Computed values

Within TASK, tetragonal Li<sub>2</sub>TlAsO<sub>4</sub> (I-42m, #121) is found to have an electron effective mass of 0.94 m_e.
triclinic AgHg<sub>2</sub>I<sub>5</sub> (P1, #1) was studied in rev-vdW-DF2, where its electron effective mass equals 0.29 m_e.
monoclinic LaSc<sub>2</sub>H<sub>3</sub>At<sub>6</sub> (Cm, #8) was studied in BEEF-vdW (remark: doubtful), where its electron effective mass equals 1.38 m_e.
Within GGA-PBEsol, cubic FrCsBaSrF<sub>6</sub> (F-43m, #216) is found to have an electron effective mass of 0.43 m_e.
Within WC, PbGeSi2O8 (Immm) is found to have an electron effective mass of 0.21 m_e.
Cu2AgAl3O6 (C2/m) was studied in LDA, where its electron effective mass equals 0.68 m_e.
tetragonal AgAlSiSe<sub>4</sub> (I-4, #82) was studied in GGA-PBEsol, where its electron effective mass equals 0.20 m_e.
Within r²SCAN+D3(BJ), trigonal KLiPdCl<sub>6</sub> (P312, #149) (remark: doubtful) is found to have an electron effective mass of 5.00 m_e.
Within HISS, Sn2GeSi5 (R3m) is found to have an electron effective mass of 0.27 m_e.
BaSrLaNbO6 (Cm) was studied in GGA-PBEsol (remark: doubtful), where its electron effective mass equals 1.04 m_e.
Within mBJ, orthorhombic Mg<sub>5</sub>SSe<sub>4</sub> (Immm, #71) (remark: doubtful) is found to have an electron effective mass of 0.34 m_e.
monoclinic Hf<sub>2</sub>TiS<sub>5</sub>Se (Cm, #8) was studied in LDA (remark: doubtful), where its electron effective mass equals 0.62 m_e.
Within r²SCAN, monoclinic Na<sub>2</sub>ScBiS<sub>4</sub> (P2/m, #10) (remark: doubtful) is found to have an electron effective mass of 0.94 m_e.
Within MS1, KAuH2 (Immm) is found to have an electron effective mass of 0.37 m_e.
Within r²SCAN, monoclinic SrCaMgTe<sub>3</sub> (C2/c, #15) (remark: doubtful) is found to have an electron effective mass of 0.37 m_e.
Within GGA-PBEsol, cubic Cs<sub>2</sub>ZnGeCl<sub>6</sub> (Fm-3m, #225) is found to have an electron effective mass of 0.30 m_e.
tetragonal Cs<sub>3</sub>RbTe<sub>2</sub> (P-4m2, #115) was studied in LDA, where its electron effective mass equals 0.30 m_e.
Within HSE06+D3(BJ), monoclinic As<sub>4</sub>O<sub>2</sub>S<sub>2</sub>TeSe (Cm, #8) is found to have an electron effective mass of 0.30 m_e.
Within GGA-PBEsol, monoclinic CsNaCdO<sub>2</sub> (C2/m, #12) is found to have an electron effective mass of 0.28 m_e.
ThOsH6 (R-3m) was studied in GGA-PBEsol, where its electron effective mass equals 0.65 m_e.
Within r²SCAN, monoclinic BaCaSiS<sub>4</sub> (P2<sub>1</sub>/m, #11) is found to have an electron effective mass of 0.80 m_e.
Within GGA-PBEsol, monoclinic SrSnSb<sub>2</sub>O<sub>8</sub> (C2/m, #12) is found to have an electron effective mass of 0.34 m_e.
tetragonal BaZrN<sub>2</sub> (I-42d, #122) was studied in GLLB-SC, where its electron effective mass equals 0.41 m_e.
rhombohedral NiGeF<sub>6</sub> (R-3, #148) was studied in HSE, where its electron effective mass equals 2.04 m_e.